With PBEsol, we obtain for AuSbO2 [R-3m] (remark: doubtful) a density of states within about 0.2 eV of the Fermi level of 0.070 states/eV per atom.
With PBEsol, we obtain for CoCuAl5 [Cm] (-1.2% uniaxial strain along [010]) a density of states within about 0.2 eV of the Fermi level of 0.365 states/eV per atom, an energy relative to the unstrained cell of 1.334 meV/atom and a uniaxial stress, positive in tension of -2.605 GPa.
With PBE, we obtain for WNi2Al [Fm-3m] (at 16 GPa) a density of states within about 0.2 eV of the Fermi level of 0.620 states/eV per atom.
Calculations on Ru2Pt [Immm] with PBEsol yield a density of states within about 0.2 eV of the Fermi level of 0.778 states/eV per atom, a mean Fermi velocity of 5.062 10⁵ m/s, a Drude plasma energy (mean over directions) of 7.001 eV and a resistivity times mean free path, ρλ (mean over directions) of 6.316 10⁻¹⁶ Ω m².
With PW91, we obtain for TiNbRu2 [Fm-3m] (remark: doubtful) a density of states within about 0.2 eV of the Fermi level of 0.843 states/eV per atom.
Calculations on VTaSi4 [Amm2] with PBE yield a density of states within about 0.2 eV of the Fermi level of 0.552 states/eV per atom.
With PBEsol, we obtain for Mg2PdZn [P4/mmm] a density of states within about 0.2 eV of the Fermi level of 0.299 states/eV per atom, a shear modulus (Hill average) of 35.42 GPa, a Young's modulus (Hill average) of 92.06 GPa, an elastic constant C11 of 98.43 GPa, an elastic constant C12 of 66.91 GPa and an elastic constant C13 of 67.07 GPa.
Calculations on HfZrB2 [Pmc21] with PBE yield a density of states within about 0.2 eV of the Fermi level of 0.541 states/eV per atom.